compound; space group; observed; method; remark; result
gallium aluminum arsenide (Ga₂AlAs₃); P3m1; -; PBEsol; -; "shear modulus (Hill average) 41.91 GPa; Young's modulus (Hill average) 104.9 GPa; elastic constant C11 134.1 GPa; elastic constant C12 42.87 GPa; elastic constant C13 34.50 GPa"
Au₃AsS₃; R3c; -; PET-MAD-S 1.6 (machine-learned potential); -; "shear modulus (Hill average) 9.93 GPa; Young's modulus (Hill average) 26.72 GPa; elastic constant C11 40.41 GPa; elastic constant C12 18.10 GPa; elastic constant C13 26.13 GPa; elastic constant C33 38.53 GPa"
ZnO (zinc oxide); P6₃mc; ZnO (hexagonal, P63mc): shear modulus 45 GPa (polycrystal, 293 K), Young's modulus 122 GPa (293 K, polycrystal average from single-crystal data); SevenNet-l3i5 (machine-learned potential); -; "shear modulus (Hill average) 39.39 GPa; Young's modulus (Hill average) 107.7 GPa; elastic constant C11 190.9 GPa; elastic constant C12 118.5 GPa; elastic constant C13 94.43 GPa; elastic constant C33 213.9 GPa"
Sc3BBi; Pm-3m; -; PET-OMat-S (machine-learned potential); -; "shear modulus (Hill average) 62.31 GPa; Young's modulus (Hill average) 147.4 GPa; elastic constant C11 182.6 GPa; elastic constant C12 25.01 GPa; elastic constant C44 53.23 GPa; Poisson's ratio (Hill average) 0.183"
SnGe₃S₄; Cmmm; -; PET-OMat-S (machine-learned potential); -; "shear modulus (Hill average) 32.96 GPa; Young's modulus (Hill average) 84.83 GPa; Poisson's ratio (Hill average) 0.287; longitudinal speed of sound in a polycrystal 4.940 km/s; transverse speed of sound in a polycrystal 2.700 km/s; elastic Debye temperature 323.2 K"
indium gallium arsenide (In₂GaAs₃); P3m1; -; PBE; -; "shear modulus (Hill average) 28.10 GPa; Young's modulus (Hill average) 71.26 GPa; elastic constant C11 92.28 GPa; elastic constant C12 32.45 GPa; elastic constant C13 27.03 GPa; elastic constant C33 103.5 GPa"
In₆BAs₇; R3m; -; PET-MAD-S 1.6+D3(BJ) (machine-learned potential); -; "shear modulus (Hill average) 24.29 GPa; Young's modulus (Hill average) 64.22 GPa; elastic constant C11 87.79 GPa; elastic constant C12 47.19 GPa; elastic constant C13 36.22 GPa; elastic constant C33 129.6 GPa"
strontium hafnium titanium oxide (Sr₃HfTi₂O₉); P3̄m1; -; PBEsol; -; "shear modulus (Hill average) 109.5 GPa; Young's modulus (Hill average) 273.0 GPa; elastic constant C11 322.2 GPa; elastic constant C12 106.8 GPa; elastic constant C13 113.8 GPa"
TaNb2C3; P-3m1; -; PET-OMAD-S (machine-learned potential); -; "shear modulus (Hill average) 140.6 GPa; Young's modulus (Hill average) 361.6 GPa; elastic constant C11 462.1 GPa; elastic constant C12 173.0 GPa; elastic constant C13 211.8 GPa; elastic constant C33 416.6 GPa"
barium zirconium lead oxide (Ba₂ZrPbO₆); P4/mmm; -; SevenNet-0 (machine-learned potential); -; "shear modulus (Hill average) 71.62 GPa; Young's modulus (Hill average) 179.1 GPa; elastic constant C11 232.8 GPa; elastic constant C12 61.92 GPa; elastic constant C13 63.73 GPa; elastic constant C33 233.2 GPa"
InGaPBi; Pmm2; -; MACE-MPA-0 (machine-learned potential); doubtful: it relaxed to a cell whose proportions differ from the given one's by over 8%; "shear modulus (Hill average) 13.53 GPa; Young's modulus (Hill average) 37.02 GPa; Poisson's ratio (Hill average) 0.368; longitudinal speed of sound in a polycrystal 3.281 km/s; transverse speed of sound in a polycrystal 1.497 km/s; elastic Debye temperature 163.1 K"
LaNaOS; P4/nmm; -; MACE-MPA-0 (machine-learned potential); -; "shear modulus (Hill average) 30.19 GPa; Young's modulus (Hill average) 77.61 GPa; elastic constant C11 116.4 GPa; elastic constant C12 31.61 GPa; elastic constant C13 36.83 GPa; elastic constant C33 100.1 GPa"